r2SCAN predicts that a (110) film of Ti4IrCu (about 8 Å thick, with Li for the outermost Cu) (remark: doubtful) has a work function of 3.64 eV. HSE06 gives Pb4 S2 Se3 Sn2 Te1 (space group #38) a volume of 29.5 Å³/atom. r2SCAN gives Sr3NiAl3Ge2 (space group P-62m) a formation energy of -0.43 eV/atom. PET-OMat-S (machine-learned potential) predicts that Ag10 Au1 Cu3 (space group #6) has a volume of 16.6 Å³/atom. PBEsol+DMFT gives Rh replacing Zn (Rh_{Zn}) in wurtzite ZnS (1 in every 18 substituted) a largest lasting moment of a d shell in the paramagnet of 2.285 μB and a largest instantaneous moment of a d shell of 2.404 μB. r2SCAN+D3(BJ) predicts that Br substituting for Te (next to 3 Hf) in HfSnSe2Te2 (space group P3m1) (1 in 8) has a density of states within about 0.4 eV of the Fermi level of 0.292 states/eV per atom. HISS gives the (100) facet of Bi1 Ca2 Cd1 Sb1 (space group #36) (slab thickness = 7.0 Å) (remark: doubtful: it includes the strain energy of another functional's geometry) a surface energy of 0.80 J/m2. HSE06 predicts that Hf substituting for Y in LiYF4 (space group I41/a) (1 in 4) has a theoretical widest gap near the Fermi level of 7.847 eV, a theoretical gap between filled and empty levels of 2.208 eV and a net spin moment of the cell of 1 μB. As measured, undoped LiYF4 (scheelite, I41/a) has a band gap of 10.3 eV (single crystal). HSEsol predicts that the (100) facet of Ga5 N2 P3 (space group #44) (slab thickness = 7.1 Å) has an electron affinity of 3.71 eV. WC gives Bi1 Ga1 Hf1 Pt2 Zr1 (space group #82) (remark: doubtful: it includes the strain energy of another functional's geometry) a formation energy of -0.86 eV/atom. rVV10 predicts that a neutral Zr vacancy (site 2 of 2) in HfZr2PtTe8 (space group P3m1) (36-atom cell, from the pure elements) (remark: doubtful: the cell's symmetry or starting geometry may have kept it from a lower structure) has a formation energy of 4.65 eV. vdW-DF3-opt1 gives the neutral Ti vacancy (V_{Ti}) in Cu2 O1 Ti3 (space group #213) (simulation box of 24 atoms) a density of states within about 0.4 eV of the Fermi level of 0.929 states/eV per atom. SevenNet-l3i5 (machine-learned potential) predicts that the neutral Rh vacancy (V_{Rh}) in Fe4 Pt1 Rh1 (space group #216) (24 atoms per supercell, pure elements as reference) has a formation energy of 1.58 eV. PBEsol predicts that the (100) facet of Ca1 In1 Mg1 (space group #129) (slab thickness = 8.9 Å) has a density of states within about 0.2 eV of the Fermi level of 0.572 states/eV per atom. PBEsol0 predicts that a neutral P vacancy (8-fold site) in Rb3KCu2P2 (space group Pm) (32-atom cell) (remark: doubtful) has a theoretical widest gap near the Fermi level of 1.224 eV and a theoretical gap between filled and empty levels of 1.224 eV. HSE06 gives the neutral Ge vacancy (V_{Ge}) in Ge1 O5 Sr3 (space group #215) (36 atoms per supercell, pure elements as reference) a formation energy of 10.42 eV. HSE06 predicts that a (010) film of Sr3Al2Ge2 (about 7 Å thick, with Ga for the outermost Al) (remark: doubtful: this k-mesh is coarse for a metal) has a work function of 3.29 eV. r2SCAN predicts that the neutral La vacancy (V_{La}) in Bi9 Ca1 La2 (space group #123) (simulation box of 24 atoms) has a mean outward shift of the defect site's first shell of neighbours of -0.084 Å and a largest shift of a host atom of 0.129 Å. HSE06 predicts that the (111) facet of In2 Pd1 (space group #225) (slab thickness = 11.0 Å) (remark: doubtful) has a density of states within about 0.2 eV of the Fermi level of 0.530 states/eV per atom. LDA predicts that Ge replacing Ga (Ge_{Ga}) in Ga2 N1 Sc6 (space group #225) (1 in every 8 substituted) has a density of states within about 0.4 eV of the Fermi level of 0.890 states/eV per atom. optB88-vdW predicts that Mg3Pd2Au4Zn3 (space group Imm2) (remark: doubtful: it includes the strain energy of another functional's geometry) has an energy of mixing from MgPd2Zn and MgAu2Zn in the I4/mmm structure of 3.755 meV/atom. HSE06 predicts that the (100) facet of N3 Sc2 Y1 (space group #11) (slab thickness = 11.3 Å) has an electron affinity of 2.50 eV. PBEsol gives Co1 Pt1 Sn8 (space group #21) a density of states within about 0.4 eV of the Fermi level of 0.435 states/eV per atom. HSEsol gives the (10-10) facet of Cl6 Na1 Rb2 Rh1 (space group #164) (slab thickness = 12.0 Å) (remark: doubtful: it includes the strain energy of another functional's geometry) a surface energy of 0.11 J/m2.